{"formula": "rhombohedral FeBr3", "sg": "No. 167", "xc": "r²SCAN", "μ_0M (r2SCAN) [T]": 0.00}
{"formula": "tetragonal Tl2InGaTe4", "sg": "No. 121", "xc": "r²SCAN+rVV10", "D_calc [g/cc]": 7.21, "energy relative to the most stable decomposition products [meV atom⁻¹]": 3, "cohesive energy of the solid [eV per atom]": 3.01}